DFT results

Calculations on Zn2CdTe3 in P3m1 (uniaxial strain ε = -1% along [1-100]) with HSE06@PBE yield a theoretical band gap of 1.44 eV.
With r2SCAN, we obtain for Zn5Hg3S8 in Pm a theoretical smallest direct gap of 1.166 eV.
Calculations on Sn2Zn4SiGeN8 in P1 (ε_biax = -2% in the (001) plane) with PBE yield a mean electron mass of 0.16 m_e.
With PBE+D3(BJ), we obtain for Ga4In4SSe7 in P3m1 (ε_biax = -0.75% in the (0001) plane) a hole mass (harmonic mean over directions) of 0.254 m_e, an energy relative to the unstrained cell of 1.026 meV/atom and a mean in-plane stress, positive in tension of -0.717 GPa.
With r2SCAN, we obtain for cubic Laves phase Cr2Nb (ε_biax = -1% in the (111) plane) a theoretical band gap of 0.00 eV.
Calculations on an isolated sheet of Ta2Mo2Se3Te5 with PBEsol yield a density of states within about 0.2 eV of the Fermi level of 0.421 states/eV per atom.
Calculations on Ti2HfCN2 in Imm2 (-1% uniaxial strain along [100]) with r2SCAN yield a theoretical band gap of 0.00 eV.
With PBEsol, we obtain for Sn9Pb in C2 (at 4 GPa) a density of states at the Fermi level of 0.415 states/eV per atom.
With MACE-MPA-0+D3(BJ) (machine-learned potential), we obtain for LiNaS2 in P-6m2 a volume of 18.4 Å³/atom.
Calculations on Sb4S3Se3 in P2/m with PET-OMAD-S+D3(BJ) (machine-learned potential) yield a lowest optical phonon at the zone centre (negative if imaginary) of 46.06 cm⁻¹.
With r²SCAN+rVV10, we obtain for SnW3S6Se2 in Pm (remark: doubtful: it includes the strain energy of another functional's geometry) an energy of formation of -0.55 eV/atom.
With PBEsol, we obtain for HfVS4 in P-4m2 a density of states within about 0.2 eV of the Fermi level of 0.529 states/eV per atom, a spin polarisation near the Fermi level of 86.40 % and a largest spin moment on one atom of 1.220 μB.
With LDA, we obtain for Tl2Ga2SeTe3 in Fmm2 (+1.5% uniaxial strain along [100]) a theoretical band gap of 0.00 eV.
Calculations on Cd4Zn3S7 in Imm2 with Stillinger-Weber (force field) yield a bulk modulus of 70 GPa.
Calculations on ReSeTe in P-6m2 with r²SCAN+rVV10 yield a net moment of 0.25 μB/atom.
With PET-OMAD-S (machine-learned potential), we obtain for MgZn5O6 in P3m1 a volume of 11.8 Å³/atom.